First-principles data

VFe4Pt5 (P4/mmm), (110) surface, 7.6 Å film by GGA-PBEsol (remark: doubtful) => WF 4.99 eV
CuBSSe (Cc) by PET-OMAD-S (machine-learned potential) => E_f -0.28 eV per atom